Simulation summary

GGA-PBEsol gives Al6W5 (Cmmm) an average volume per atom of 15.0 A^3/atom.